DFT results

When Pt4AlSi in P4/mmm is calculated with DFT-r2SCAN, the electrical resistivity due to phonon scattering at 300 K in the direction of highest conductivity, calculated with r²SCAN is 2.49 μΩ-cm, the maximum-to-minimum directional resistivity ratio from the r²SCAN functional is 1.01, the Ziman resistivity ρe-ph at T = 77 K (r²SCAN) is 0.40 μΩ-cm, the temperature coefficient of the phonon-limited resistivity at 300 K in r2SCAN is 0.373 % per K, the r2SCAN Drude scattering time τ at 300 K is 48.8 fs and the plasma energy ħω_p (r2SCAN) is 6.33 eV.